Computed values

r2SCAN on PBEsol geometries run on NiSi (Pnma), randomly placed interstitial C atoms, 12.0 per 100 lattice sites, begun on the site that a learned potential chose (remark: the interstitials may not be on their most stable site; the lattice partly rebuilt itself on relaxing; a cell changed shape, which a film might not allow) finished: ΔE per interstitial on starting from the DFT-chosen site rather than the original one = 0.03 eV